| compound | space group | case | theory | result |
|---|---|---|---|---|
| Mn2CoRbO6 | P-31m, #162 | temperature: 300 | Boltzmann equation in r2SCAN+U | mean phonon Γ/ω (r2SCAN+U, 300 K) 0.7 %; κ_C/(κ_P + κ_C) at room temperature (r2SCAN+U phonon BTE) 1.19 % |
| VTaO4 | P4_2, #77 | temperature: 300 | Boltzmann equation in r2SCAN+U | mean phonon Γ/ω (r2SCAN+U, 300 K) 1.7 % |
| Ni3Mg8O12 | P3_112, #151 | temperature: 300 | Boltzmann equation in r2SCAN+U | mean phonon Γ/ω (r2SCAN+U, 300 K) 1.7 % |
| W2V2BiTbO12 | Pc, #7 | temperature: 300 | Boltzmann equation in r2SCAN+U | mean phonon Γ/ω (r2SCAN+U, 300 K) 2.0 %; κ_C/(κ_P + κ_C) at room temperature (r2SCAN+U phonon BTE) 14.95 % |
| NiCs2GeO4 | Pca2_1, #29 | temperature: 300 | Boltzmann equation in r2SCAN+U | mean phonon Γ/ω (r2SCAN+U, 300 K) 11.1 % |
| V6Ni4Bi2Ag3NaO24 | C2/c, #15 | temperature: 300 | Boltzmann equation in r2SCAN+U | mean phonon Γ/ω (r2SCAN+U, 300 K) 5.5 %; relative coherence contribution to the lattice thermal conductivity at room temperature (r2SCAN+U) 68 % |
| Sr3WO6 (tristrontium tungstate) | P4_3, #78 | temperature: 300 | Boltzmann equation in r2SCAN+U | mean phonon Γ/ω (r2SCAN+U, 300 K) 4.3 %; relative coherence contribution to the lattice thermal conductivity at room temperature (r2SCAN+U) 47 % |
| FeZnOF3 | P2_1/m, #11 | temperature: 300 | Boltzmann equation in r2SCAN+U | mean phonon Γ/ω (r2SCAN+U, 300 K) 4.5 %; κ_C/(κ_P + κ_C) at room temperature (r2SCAN+U phonon BTE) 15.67 % |
| TaCrLu2O7 | P4_122, #91 | temperature: 300 | Boltzmann equation in r2SCAN+U | mean phonon Γ/ω (r2SCAN+U, 300 K) 17.6 % |
| AlMnCdF7 | P2_1/m, #11 | temperature: 300 | Boltzmann equation in r2SCAN+U | mean phonon Γ/ω (r2SCAN+U, 300 K) 4.3 %; κ_C/(κ_P + κ_C) at room temperature (r2SCAN+U phonon BTE) 24.17 % |
| GeVO4 | I4_1md, #109 | - | Boltzmann equation in r2SCAN+U | mean phonon Γ/ω (r2SCAN+U, 300 K) 1.5 % |
| Cu2La2O5 | P-1, #2 | temperature: 300 | Boltzmann equation in r2SCAN+U | mean phonon Γ/ω (r2SCAN+U, 300 K) 4.9 % |
| V2MgO5 | Cmcm, #63 | temperature: 300 | Boltzmann equation in r2SCAN+U | mean phonon Γ/ω (r2SCAN+U, 300 K) 2.6 %; κ_C/(κ_P + κ_C) at room temperature (r2SCAN+U phonon BTE) 6.28 % |
| WZrO4 | R-3m, #166 | temperature: 300 | Boltzmann equation in r2SCAN+U | mean phonon Γ/ω (r2SCAN+U, 300 K) 2.3 %; κ_C/(κ_P + κ_C) at room temperature (r2SCAN+U phonon BTE) 4.38 % |
| Ni11O18 | C2/m | temperature: 300 | Boltzmann equation in r2SCAN+U | mean phonon Γ/ω (r2SCAN+U, 300 K) 0.6 %; κ_C/(κ_P + κ_C) at room temperature (r2SCAN+U phonon BTE) 2.02 % |
| Ag2Zn2FeP3O12 | P2_1, #4 | - | Boltzmann equation in r2SCAN+U | mean phonon Γ/ω (r2SCAN+U, 300 K) 14.0 % |
| Cs2Ni2Mo3O12 | P213 | temperature: 300 | Boltzmann equation in r2SCAN+U | mean phonon Γ/ω (r2SCAN+U, 300 K) 5.3 %; relative coherence contribution to the lattice thermal conductivity at room temperature (r2SCAN+U) 61 % |
| Ni3Hg2SbO8 | P4_32_12, #96 | temperature: 300 | Boltzmann equation in r2SCAN+U | mean phonon Γ/ω (r2SCAN+U, 300 K) 2.5 %; relative coherence contribution to the lattice thermal conductivity at room temperature (r2SCAN+U) 25 % |
| PtFeKO4 | P2_1/m, #11 | temperature: 300 | Boltzmann equation in r2SCAN+U | mean phonon Γ/ω (r2SCAN+U, 300 K) 1.5 %; κ_C/(κ_P + κ_C) at room temperature (r2SCAN+U phonon BTE) 3.14 % |
| MoYO3 | Pnma, #62 | temperature: 300 | Boltzmann equation in r2SCAN+U | mean phonon Γ/ω (r2SCAN+U, 300 K) 6.5 %; κ_C/(κ_P + κ_C) at room temperature (r2SCAN+U phonon BTE) 29.00 % |